free-standing single layer of 1T-PtS2 with one adsorbed nitrogen atom
functional: r²SCAN+rVV10
remark: the same atoms are lower as another defect; not checked against measurements
binding energy of the free neutral atom to the sheet (positive if bound): 2.27 eV